First-principles data

## Hf2ZnAl3 in R-3m
r²SCAN results
orbital-resolved DOS at EF for Hf 5d (eV⁻¹ per Hf atom): 0.77
orbital-resolved DOS at EF for Zn 3d (eV⁻¹ per Zn atom): 0.012
orbital-resolved DOS at EF for Al 3p (eV⁻¹ per Al atom): 0.078

## LaInSnGe in Pmmm
r²SCAN results
orbital-resolved DOS at EF for La 5d (eV⁻¹ per La atom): 0.36
orbital-resolved DOS at EF for La 4f (eV⁻¹ per La atom): 0.17
orbital-resolved DOS at EF for In 5s (eV⁻¹ per In atom): 0.11
orbital-resolved DOS at EF for In 5p (eV⁻¹ per In atom): 0.23
orbital-resolved DOS at EF for Sn 5s (eV⁻¹ per Sn atom): 0.079
orbital-resolved DOS at EF for Sn 5p (eV⁻¹ per Sn atom): 0.32

## orthorhombic Ca3Zn8Sn3 in Immm
r²SCAN results
orbital-resolved DOS at EF for Ca 3d (eV⁻¹ per Ca atom): 0.49
orbital-resolved DOS at EF for Zn 3d (eV⁻¹ per Zn atom): 0.007
orbital-resolved DOS at EF for Sn 5s (eV⁻¹ per Sn atom): 0.047
orbital-resolved DOS at EF for Sn 5p (eV⁻¹ per Sn atom): 0.34

## monoclinic Ba6Sr3Zn in P21/m
r²SCAN results
orbital-resolved DOS at EF for Ba 5d (eV⁻¹ per Ba atom): 0.79
orbital-resolved DOS at EF for Sr 4d (eV⁻¹ per Sr atom): 0.56
orbital-resolved DOS at EF for Zn 3d (eV⁻¹ per Zn atom): 0.004

## tetragonal BaPd2As2 in I4/mmm
r²SCAN results
orbital-resolved DOS at EF for Ba 5d (eV⁻¹ per Ba atom): 0.28
orbital-resolved DOS at EF for Pd 4d (eV⁻¹ per Pd atom): 0.28
orbital-resolved DOS at EF for As 4s (eV⁻¹ per As atom): 0.040
orbital-resolved DOS at EF for As 4p (eV⁻¹ per As atom): 0.48

## hexagonal Sc3NiPd2Ga3 in P-62m
r²SCAN results
orbital-resolved DOS at EF for Sc 3d (eV⁻¹ per Sc atom): 1.15
orbital-resolved DOS at EF for Ni 3d (eV⁻¹ per Ni atom): 0.75
orbital-resolved DOS at EF for Pd 4d (eV⁻¹ per Pd atom): 0.18
orbital-resolved DOS at EF for Ga 4s (eV⁻¹ per Ga atom): 0.023
orbital-resolved DOS at EF for Ga 4p (eV⁻¹ per Ga atom): 0.83

## Nb2CS2 in R-3m
r2SCAN+rVV10 results
orbital-resolved DOS at EF for Nb 4d (eV⁻¹ per Nb atom): 0.42
orbital-resolved DOS at EF for C 2p (eV⁻¹ per C atom): 0.14
orbital-resolved DOS at EF for S 3p (eV⁻¹ per S atom): 0.28

## monoclinic Ca2InBiAs in P21/m
r2SCAN+rVV10 results
orbital-resolved DOS at EF for Ca 3d (eV⁻¹ per Ca atom): 0.10
orbital-resolved DOS at EF for In 5s (eV⁻¹ per In atom): 0.075
orbital-resolved DOS at EF for In 5p (eV⁻¹ per In atom): 0.19
orbital-resolved DOS at EF for Bi 6s (eV⁻¹ per Bi atom): 0.028
orbital-resolved DOS at EF for Bi 6p (eV⁻¹ per Bi atom): 0.28
orbital-resolved DOS at EF for As 4s (eV⁻¹ per As atom): 0.003